First-principles data

PBEsol ΔSCF on r²SCAN+rVV10 geometries gives a surface Ru atom (bonded to 3 H and 9 Ru, and to In of the adsorbate; 0.1 Å above the adsorbate-free surface's top heavy atom) beside intact adsorbed InCl3 on Ru(0001) with 1 ML of H in fcc sites (adsorbed at an areal density of 0.99/nm²) (remark: its lab check passed, but had no case like this) a binding energy of the Ru 3d5/2 photoemission line (zero at the Fermi level, calibrated using one measured line) of 279.74 eV and a Ru 3d5/2 binding energy shift relative to the substrate peak of -0.26 eV. PBEsol ΔSCF on r²SCAN+rVV10 geometries gives a surface Ru atom (bonded to H, 6 Al and 4 Ru; level with the adsorbate-free surface's top heavy atom) beside intact adsorbed (2,4-dimethylpentadienyl)(ethylcyclopentadienyl)ruthenium on clean RuAl(110) slab (adsorbed at an areal density of 1.00/nm²) (remark: its lab check passed, but had no case like this; partly dissociated, with a bond stretched by over 18%; its calibration, in a metal, may not carry over) a binding energy of the Ru 3d5/2 photoemission line (zero at the Fermi level, calibrated using one measured line) of 278.50 eV. PBEsol ΔSCF on r²SCAN+rVV10 geometries gives a Ru atom (bonded to 7 C, and to 3 Ge of the surface) of intact adsorbed Ru(EtCp)2 on adsorbate-free Ge(100) with buckled Ge-Ge dimers in a p(2×2) arrangement (adsorbed at an areal density of 0.78/nm²) (remark: its lab check passed, but had no case like this; partly dissociated, with a bond stretched by over 18%; its calibration, in a metal, may not carry over; less sure for a transition metal in a compound) a Ru 3d5/2 BE (vs. E_vac of the adsorbate-free surface, one-point calibration to experiment) of 285.02 eV. RPBE ΔSCF on r²SCAN+rVV10 geometries gives a Ru atom (bonded to 6 C, and to 4 W of the surface) of intact adsorbed Ru(EtCp)2 on adsorbate-free W(110) (adsorbed at an areal density of 0.88/nm²) (remark: its lab check passed, but had no case like this; partly dissociated, with a bond stretched by over 18%; its calibration, in a metal, may not carry over; less sure for a transition metal in a compound) a binding energy of the Ru 3d5/2 photoemission line (zero at the Fermi level, calibrated using one measured line) of 279.96 eV.